First-principles data

With r²SCAN, we obtain for orthorhombic PdTi martensite(011) surface a surface formation energy of 1.81 J m-2. Calculations on Zn16HgMg7S24 in Pm with r²SCANh yield a magnetization M of 0.00 μB/atom. Calculations on ordered MgTe0.8S0.2 in I-4 with DD-r²SCANH with spin-orbit coupling yield a calculated energy band gap of 3.87 eV. With HSE06, we obtain for Zr12BeCa7O32 in Cm a calculated fundamental gap including spin–orbit effects of 5.20 eV. With r²SCAN, we obtain for the (02-21) surface of InF3 in R-3c a surface formation energy of 0.78 J m-2. With band alignment (HSE06, as a correction to r²SCAN), we obtain for MgPbO3(11-20) surface in R3c a HSE06 conduction band offset relative to InP of -1.81 eV, a hole barrier height Φh from InP (HSE06) of 2.52 eV and a limiting energy barrier from InP at the lowest-energy facet with the HSE06 hybrid functional of -1.81 eV. Calculations on TiSnO4 in Cmmm (put: donor, on: cation, density: saturated, kelvin: 300, level: hse06) with py-sc-fermi, on HSE06's dopant levels and band edges yield a common logarithm of the dissolved donor density ND in atoms per cubic centimetre of 18.6. With r²SCAN+rVV10, we obtain for Zr3Ge(310) surface in P4_2/n a work function Φ of 3.50 eV.